Computed values

crystal  space group  functional  remark  mixing energy relative to PbO and SrO in the Pbcm structure [meV/atom]
Sr₃Pb₅O₈  Cm  rev-vdW-DF2  doubtful: the cell and its end members may not have kept one structure  24.45
Sr₇PbO₈  Fm3̄m  HSE06  doubtful: it includes the strain energy of another functional's geometry  16.89